First-principles data

1. MgAg2Au2 (space group C2/m, no. 12): r2SCAN D(EF) with spin-orbit interaction 0.27 per eV per atom
2. La2IrCuGe4 (space group Amm2): r2SCAN D(EF) with spin-orbit interaction 0.33 per eV per atom
3. BaPtIn (space group C2/m, no. 12): r2SCAN D(EF) with spin-orbit interaction 0.61 per eV per atom
4. Ca3PdIn3Sn2 (space group P-62m): r2SCAN D(EF) with spin-orbit interaction 0.27 per eV per atom
5. BiSc4N3 (space group P63/mmc): r2SCAN D(EF) with spin-orbit interaction 0.32 per eV per atom
6. ZrPt2Zn (space group Fm-3m, no. 225): r2SCAN D(EF) with spin-orbit interaction 0.46 per eV per atom, binding energy per atom relative to free atoms (SOC included) 5.21 eV/atom
7. HfTi5C5 (space group C2/m, no. 12): r2SCAN D(EF) with spin-orbit interaction 0.34 per eV per atom, binding energy per atom relative to free atoms (SOC included) 7.04 eV/atom
8. WRhPt6 (space group I4/mmm, no. 139): r2SCAN D(EF) with spin-orbit interaction 1.01 per eV per atom, binding energy per atom relative to free atoms (SOC included) 5.66 eV/atom
9. HfMnSi (space group P4/nmm, no. 129): r2SCAN D(EF) with spin-orbit interaction 0.53 per eV per atom, binding energy per atom relative to free atoms (SOC included) 5.32 eV/atom
10. SrLaI4 (space group C2/c, no. 15): r2SCAN+rVV10 D(EF) with spin-orbit interaction 0.002 per eV per atom
11. Mo6PtGa (space group Pm-3, no. 200): r2SCAN D(EF) with spin-orbit interaction 0.61 per eV per atom
12. YSn2Se4 (space group Cmcm, no. 63): r2SCAN+rVV10 D(EF) with spin-orbit interaction 0.36 per eV per atom
13. K2Cd2PuTe4 (space group C2/m): r2SCAN+rVV10 D(EF) with spin-orbit interaction 0.23 per eV per atom
14. RhSn4 (space group Ccce, no. 68): r2SCAN D(EF) with spin-orbit interaction 0.39 per eV per atom
15. U2Mo (space group Fmmm, no. 69): r2SCAN D(EF) with spin-orbit interaction 1.60 per eV per atom
16. TiTaFeIr (space group F-43m, no. 216): r2SCAN D(EF) with spin-orbit interaction 0.58 per eV per atom, binding energy per atom relative to free atoms (SOC included) 6.29 eV/atom
17. Na4Cr3USe8 (space group R-3m): r2SCAN D(EF) with spin-orbit interaction 0.21 per eV per atom
18. TaMo3Fe8 (space group P3m1, no. 156): r2SCAN D(EF) with spin-orbit interaction 0.59 per eV per atom
19. Sr2Ca3Sb3 (space group P63/mcm, no. 193): r2SCAN+rVV10 D(EF) with spin-orbit interaction 0.11 per eV per atom
20. PtRhTe6 (space group R-3): r2SCAN+rVV10 D(EF) with spin-orbit interaction 0.41 per eV per atom
21. TaNi2P2 (space group P-3m1, no. 164): r2SCAN D(EF) with spin-orbit interaction 0.50 per eV per atom, binding energy per atom relative to free atoms (SOC included) 5.36 eV/atom
22. Y3RhIr2 (space group P4/mmm, no. 123): r2SCAN D(EF) with spin-orbit interaction 0.28 per eV per atom, binding energy per atom relative to free atoms (SOC included) 5.90 eV/atom
23. Sc2TaRu3 (space group P4/mmm): r2SCAN D(EF) with spin-orbit interaction 0.26 per eV per atom, binding energy per atom relative to free atoms (SOC included) 6.31 eV/atom
24. SrAu4Al4 (space group I4/m): r2SCAN D(EF) with spin-orbit interaction 0.20 per eV per atom